compound & symmetry & case & theory & remark & result \\
\hline
reactant complex (RC) for the ligand-exchange reaction Ti(C2H5)2F2 + Zn(C2H5)2 → Ti(C2H5)3F + Zn(C2H5)F in the gas phase & - & singlet state & PBE0-D3(BJ)//ωB97X-D3(BJ) & not checked against measurements & enthalpy at 298 K relative to the separated reactants -18.4 kJ/mol \\
metallic rhodium (Rh) & Fm-3m & freestanding 3.08 nm (111) film, 14 layers of atoms, upper face decorated with ordered oxygen adatoms at an areal density of 8 nm⁻² & RPBE on rescaled r²SCAN geometries & this method missed its lab check on elements' work functions & work function (mean of the top and bottom faces) 5.44 eV \\
HfC & Fm-3m & Al on Hf's site & RPBE on r²SCAN geometries & not checked against measurements & solution energy (against bulk Al and bulk Hf) 3.86 eV \\
bare 4H-SiC(11-20) & - & surface Si atom (bonded to 3 C, and to In of the adsorbate; level with the adsorbate-free surface's top heavy atom) beside reacted InMe3 (split into CH3In (on C and Si), CH3 (on Si) and CH3 (on C)), coverage 0.93 per nm² & r²SCAN ΔSCF on r²SCAN+rVV10 geometries & its lab check passed, but had no case like this; other products may be lower & core-level Si 2p3/2 binding energy (from the vacuum level of the adsorbate-free surface, calibrated to one measured line) 104.83 eV; core-level Si 2p3/2 binding-energy shift (relative to the substrate's own line) -0.70 eV; initial-state part of the Si 2p3/2 shift (relative to the substrate's own line) -0.57 eV; final-state (screening) part of the Si 2p3/2 shift (relative to the substrate's own line) -0.13 eV \\
bare β-Ga2O3(010) & - & Si atom (in SiH3; bonded to 3 H, and to O of the surface) of reacted SiH4 (split into SiH3 (on O) and H (on Ga)), coverage 0.73 per nm² & r²SCAN+rVV10 & the surface is metastable, as it has a lower form; other products may be lower & shortest bond length Si-H 1.48 Å; longest bond length Si-H 1.49 Å; bond length Si-O (to the surface) 1.67 Å; height above the adsorbate-free surface's top heavy atom 1.5 Å \\
InGaZnO4 & P2/m & Sn on In's site next to W on In's site, with its cations ordered, on the In site with 6 O neighbours at a mean 2.19 Å and the In site with 6 O neighbours at a mean 2.19 Å, net spin 1 μB at charge +3 and 2 μB at charge +2, in a metastable form at charge +2 & DD-r²SCAN & the pair isn't bound at some charges; the carrier changes its orbital on the way; from an extrapolated curve; such barriers missed their lab check, and real ones can be far lower & classical capture barrier from the configuration-coordinate curves (electron capture at charge +3) 0.00 eV; classical capture barrier from the configuration-coordinate curves (hole capture at charge +2) 0.81 eV \\
interstitial H near the interface of amorphous ZrO2 on amorphous Al2O3 & - & 1.4 Å into the amorphous Al2O3 from interface 2, bonded to 1 O at charge +1, bonded to 1 Zr at charge -1 & r2SCAN meta-GGA & one site in one model; shallow levels aren't counted; includes a wider rearrangement of the stack; its depth differs with its charge & stable charge with the Fermi level at the VBM of amorphous ZrO2 1 e; stable charge with the Fermi level at the CBM of amorphous ZrO2 -1 e \\
amorphous phase of In-Ga-Zn-O with 2:3:1 cation stoichiometry & - & O atom (bonded to 2 In and 2 Ga at 1.88 to 2.26 Å), defect-free quenched configuration #3 & HSE06 on r²SCAN geometries & such values missed their lab check; a learned potential made the glass & quadrupole coupling C_Q of ¹⁷O 3.00 MHz \\
monoclinic zirconium oxide & P21/c & Cl–Ca complex (Cl_O–Ca_Zr), charge 0, spin 1/2, on the O site with 3 Zr at a mean 2.09 Å, about C1 symmetry, nucleus: Ca with 6 O at 2.17 to 2.44 Å and 1 Cl at 2.59 Å, part of the defect, 2.31 Å from the atom with the most spin & DD-PBE0 on HSE06 geometries & this charge is never the stable one; the isotropic part lacks core polarization & isotropic ⁴³Ca hyperfine coupling a 2.62 MHz; axial ⁴³Ca hyperfine coupling b (A∥ = a + 2b) -0.36 MHz \\
the aqueous cleavage of the Si-N bond of SiF2-NH in the ring SiF2NH(SiH2NH) (a cluster model of silicon nitride) by water (helped by H3PO4) & - & 3 further explicit waters, etchant at 1 mol/L, associative path & ωB97M-V/C-PCM//B3LYP-D4 & this method missed its lab check & Gibbs energy of the reactant complex relative to the separated reactants (25 °C) 28.1 kJ/mol; Gibbs energy of the first transition state relative to the separated reactants (Si-O forms, 25 °C) 31.6 kJ/mol; Gibbs energy of the first intermediate relative to the separated reactants (adduct, 25 °C) 20.7 kJ/mol; Gibbs energy of the second transition state relative to the separated reactants (3 H transfers, 25 °C) 50.0 kJ/mol; Gibbs energy of the second intermediate relative to the separated reactants (adduct, 25 °C) -60.7 kJ/mol; Gibbs energy of the third transition state relative to the separated reactants (Si-O forms, 25 °C) -26.3 kJ/mol \\
Al3InAs4 & P-43m & Si replacing As, atomically ordered alloy & r²SCAN with HSE06 band edges & a further charge may be stable; this method missed its lab check & highest stable charge 0.00 e; lowest stable charge -1 e \\
O diffusion along the coincidence interface of Mo(110) with N-terminated wurtzite AlN(000-1) & - & 6:5 surface unit cells, twist angle 19.5°, in-plane strain in AlN of 1.4% and -0.6% & GGA-PBEsol & the same calculation in r2SCAN missed its lab check; an idealized interface & activation energy including any defect formation (along [-111]) 2.12 eV; activation energy including any defect formation (along [1-12]) 2.12 eV \\
magnesium aluminum oxide spinel & Fd-3m & C replacing Al & DD-RSH-CAM & a further charge may be stable; this method missed its lab check & lowest stable charge -3 e \\
the reaction Si2Cl6* → 2 SiCl3* on Si-terminated tetragonal MoSi2(112) precovered with 4.8 I per nm² & - & 1.24 nm² cell & harmonic transition-state theory on r²SCAN+rVV10//rev-vdW-DF2 & the same calculation in rev-vdW-DF2 missed its lab check on clean surfaces' barriers; the barrier may be too high, as the path starts above the reactants' lowest state; the surface itself rearranges; the layer rearranges into a higher form than its reference, and a lower one may exist; may be too fast, as any rise to the separated fragments isn't counted & log10 of the forward rate constant in s⁻¹ (200 °C) -18.8; log10 of the forward rate constant in s⁻¹ (300 °C) -13.4; log10 of the forward rate constant in s⁻¹ (400 °C) -9.7; log10 of the reaction probability per collision from the gas (300 °C, if the layer doesn't block it) -26.9 \\
pentatitanium trisilicide (Ti5Si3) & P63/mcm & vacancy-mediated migration of Rh, substitutional on the Ti site, paired with V_Ti & RPBE on r²SCAN geometries & the same calculation in r2SCAN missed its lab check & activation energy of diffusion at a fixed vacancy concentration 2.32 eV \\
zircon (ZrSiO4) & - & Y replacing Zr, total magnetization (μB): 1 for q = 0, 0 for q = -1 & HSE06 + one-dimensional multiphonon theory & the carrier changes its orbital on the way; depends on the cell's size; from an extrapolated curve; other routes probably dominate; such values missed their lab check badly, and real capture can be far faster & direct multiphonon capture cross-section at 150 K (hole capture at charge -1) 1.3e-15 cm² \\
Ti3SiC2 & P63/mmc & Fe migration by the vacancy mechanism, on Si's site, paired with a vacancy of Si & r2SCAN meta-GGA & - & Bader charge of Fe (at the transition state) -0.53 e; magnetic moment of Fe (at the transition state) 2.78 μB; relaxation volume (at the transition state) 3.9 Å³; shortest Fe-Ti distance (at the transition state) 2.67 Å; shortest Fe-Si distance (at the transition state) 2.82 Å \\
aqueous Si–N cleavage of the Si(NHSiH3)2(NH2)-NHSiH3 cluster model of SiN_x with water as the reactant and H3PO4 as the promoter & - & with 3 extra explicit water molecules and 1 M etchant, via an associative route & PBE0-D3(BJ)/SMD//B3LYP-D4 & this method missed its lab check; the change with temperature is unreliable; another of the molecules may react from a side branch more easily; ωB97M-V's Si-N barriers are far below those from measured etch rates & log10 of the Eyring rate per bond in s⁻¹ (80 °C, 1 mol/L of etchant) 6.3 \\
first transition state in the aqueous cleavage of the Si-O bond of SiF-O at a corner of the cube Si8O12, whose other corners bear H (a cluster model of SiO2) by acid hydrolysis with H3O⁺ & - & 3 further explicit waters, etchant at 1 mol/L, associative path; at this point: Si-O forms & ωB97M-V/SMD//B3LYP-D4 & - & Si-O Wiberg bond order (bond to the leaving group) 0.61; intrinsic atomic orbital charge on the central Si 1.96 e; intrinsic atomic orbital charge on the leaving O -0.99 e; Si-O Wiberg bond order (forming bond) 0.23 \\
amorphous indium zinc oxide (In:Zn = 1:5 in atomic ratio) with interstitial fluorine & - & - & HSE06 hybrid DFT & a learned potential made the glass; not checked against measurements; a lower hop is often missed; one hop doesn't show how mobile it is & standard deviation over sites of the lowest single-hop barrier (charge -1, F moves to another place) 0.43 eV \\
clean monoclinic HfO2(-111) surface & - & C atom (in C4H12HfN2; bonded to 3 H and N; one of 4 alike) of the adsorbed product of the step Hf(NMe2)3* → Hf(NMe2)2* + NMe2* (earlier: Hf(NMe2)4 dissociates at its bond to NMe2), θ = 0.76 nm⁻² & r²SCAN ΔSCF on r²SCAN+rVV10 geometries & not checked against measurements; the product may have lower forms & core-level C 1s binding-energy shift (relative to C bonded to 3 H and N in gaseous Hf(NMe2)4, a mean over 8 such atoms) -0.62 eV; initial-state part of the C 1s shift (relative to C bonded to 3 H and N in gaseous Hf(NMe2)4, a mean over 8 such atoms) 0.55 eV; final-state (screening) part of the C 1s shift (relative to C bonded to 3 H and N in gaseous Hf(NMe2)4, a mean over 8 such atoms) -1.17 eV \\
theta-aluminium oxide & - & vacancy on the Al sublattice, 4-fold O-coordinated Al site, mean distance 1.77 Å, total magnetic moment 1 μB for q = -2 and 0 μB for q = -3 & HSE06 hybrid DFT & an unsure charge correction; such barriers missed their lab check, and real ones can be far lower & classical capture barrier from the configuration-coordinate curves (electron capture at charge -2) 1.28 eV; Marcus capture barrier (electron capture at charge -2) 1.29 eV; Marcus capture barrier (hole capture at charge -3) 0.16 eV \\
bixbyite indium sesquioxide & - & Se replacing O, total magnetization (μB): 0 for q = +4, 1 for q = +3 & HISS & it has rearranged away from the named sites; one charge is never the lowest (negative U) & mass-weighted displacement ΔQ between the charge states (+4/+3) 5.76 amu^½ Å; largest displacement of an atom between the charge states (+4/+3) 0.41 Å \\
In-site vacancy near the interface of Al2O3 atop In-terminated InP(001) & - & IF 1, upper cation-terminated (001) InP face against Al2O3, depth 1.2 Å in InP, NN: 2 O, 2 P & HISS & one site in one model; one charge is only metastable; the same calculation in HSE06 missed its lab check & transition level above valence band of InP (-1/-2) 1.78 eV; transition level above valence band of InP (-1/-3) 1.85 eV; transition level above valence band of InP (-2/-3) 1.93 eV \\
wurtzite GaN & P63mc & Ca on Ga's site next to a vacancy of N, charge 0 & r2SCAN meta-GGA & the vacancy's electrons may be shared out unevenly & Bader charge of Ga (mean over 2 atoms 2.4 Å from the defect's centre, the lower in value of 2 sorts there) 1.15 e; Bader charge of Ga (one atom 2.4 Å from the defect's centre, the higher in value of 2 sorts there) 1.20 e; Bader charge of N (mean over 3 atoms 2.7 Å from the defect's centre) -1.67 e; Bader charge of N (one atom 2.9 Å from the defect's centre) -1.60 e; Bader charge of N (mean over 4 atoms 3.3 Å from the defect's centre) -1.60 e; Bader charge of Ga (mean over 2 atoms 3.4 Å from the defect's centre) 1.61 e \\
gaseous SbCl3(NHMe2) & - & name: trichloro(dimethylamine)antimony & ωB97X-D3(BJ) & - & largest Cl-Sb-N angle 169 degrees \\
amorphous phase of In-Ga-Zn-O with 3:2:1 cation stoichiometry & - & O atom (bonded to 2 In and 1 Ga; 3.92 Å from the defect) at an O vacancy holding one H (charge -1; as H on metal; the missing O was bonded to 1 In, 1 Ga and 2 Zn; nearest metals Ga at 1.8 Å, Zn at 1.8 Å, In at 2.4 Å, Zn at 2.4 Å and Ga at 2.6 Å) & LAK on r²SCAN geometries & such values missed their lab check; a learned potential made the glass; it may ionize in a larger cell; metals trap two of the electrons, and in HSE06 such forms are almost never as stable as charge +1 & quadrupole coupling C_Q of ¹⁷O 3.44 MHz \\
LiF(100) & - & reaction Li(THF)* + F* → Li vacancy + LiF(THF)(g) at a top Li atom (originally bonded to 5 F), 1.18 nm² supercell & ωB97M-V//r²SCAN+rVV10 & not checked against measurements & desorption energy of the etch product 3.72 eV \\
α-quartz SiO2(10-10) with 7.6 × 10¹⁴ vicinal silanols cm⁻² & - & etch step (*O)SiF3 + HF(g) → *OH + SiF4(g) (HF breaking the last Si-O back bond; once the site has reacted with 2 HF), cell area 1.31 nm² & r²SCAN+rVV10 & this method missed its lab check on barriers & activation barrier (from the adsorbed state) 1.27 eV; transition-state energy (relative to the separated reactants) 0.60 eV; reverse barrier (from the adsorbed products) 1.17 eV \\
hydroxylated anatase TiO2(001) surface with a terminal OH density of 4.7 nm⁻² & - & reaction O-Ti(OtBu)3* + H2O → O-Ti(OH)(OtBu)2* + tBuOH (co-reactant's ligand exchange; following O-H* + Ti(OtBu)4 → O-Ti(OtBu)3* + tBuOH; the grafted Ti is bonded to one O and one OH of the surface), 1.28 nm² supercell & rev-vdW-DF2//r²SCAN+rVV10 & r2SCAN+rVV10 missed its lab check on barriers; the path ends above the lowest product, and the step's own rise may be far lower & overall barrier (largest rise from any state to a later one, desorption included) 1.03 eV \\
amorphous SiBCN with 8% H (modelled as Si28B24N54C8H10) & - & one Xe atom, at one cell's bottleneck, centred 1.73 Å from the nearest atom of the undisturbed glass, closest contact Xe to H 2.35 Å & rev-vdW-DF2 on r²SCAN+rVV10 geometries & not checked against measurements; the glass is a bond-switching model; bonds of the glass change; what the saddle joins is unconfirmed; a structure isn't fully relaxed; the barrier is only a lower bound for its path; one of the path's saddles is unconfirmed, so the barrier may be too low; counted from a lower form of the glass & barrier to diffusion (highest point of the easiest path through the glass, relative to the lowest site) 6.20 eV \\
CH3OH* → CH2OH* + H* on Ru(0001) at a TMM precoverage of 2.9 nm⁻² & - & 1.02 nm² cell, tmm: trimethylenemethane & harmonic transition-state theory on optB88-vdW//rev-vdW-DF2 & the same calculation in rev-vdW-DF2 missed its lab check on clean surfaces' barriers & log10 of the forward rate constant in s⁻¹ (200 °C) 1.6; log10 of the forward rate constant in s⁻¹ (300 °C) 3.1; log10 of the forward rate constant in s⁻¹ (400 °C) 4.2; log10 of the backward rate constant in s⁻¹ (300 °C, per site at unit coverages) 8.1; log10 of the reaction probability per collision from the gas (300 °C, if the layer doesn't block it) -9.1 \\